zinc-blende CuF / DFT (r2SCAN) / formation energy -0.9 eV per atom